Hf1 O6 Ru1 Sr2 [P4/mcc, tetragonal] by PBEsol (remark: doubtful: it includes the strain energy of another functional's geometry) → energy relative to the I4/m ordering 17.41 meV per atom
Al2 O3 [P3₁21, trigonal] by GLLB-SC → me* 0.47 mₑ